DFT results

r²SCAN run on Mn3Fe3PtNi (P4mm, #99), neutral antisite Fe on the Ni sublattice (Fe_Ni), 32-site supercell, all Δμ = 0 relative to the elemental phases (remark: doubtful: the cell may not be fully relaxed) finished: defect formation energy = 0.73 eV
r2SCAN+SOC run on WTiO4 (I-4m2, #119), F on the O site (F_O) (next to 2 Ti and 1 W), with 25% fluorine finished: DOS near EF (about ±0.4 eV) = 0.302 states/eV per atom